First-principles data

a Si dangling bond (backed by three N) with added Br near the interface of SiO2 on Si3N4 (2.0 Å into the a-Si3N4 from interface 1) was studied in HISS (remark: one site in one model; the site was built around H, so may be tight; a lower structure may be missing; not checked against measurements), where its binding energy (positive if bound) relative to a free Br atom (charge 0 before and after) equals 3.67 eV, its binding energy (positive if bound) relative to a free Br atom (Fermi level at the VBM of amorphous Si3N4) equals 2.15 eV, its binding energy (positive if bound) relative to a free Br atom (Fermi level at mid-gap of amorphous Si3N4) equals 3.67 eV and its binding energy (positive if bound) relative to a free Br atom (Fermi level at the CBM of amorphous Si3N4) equals 1.81 eV.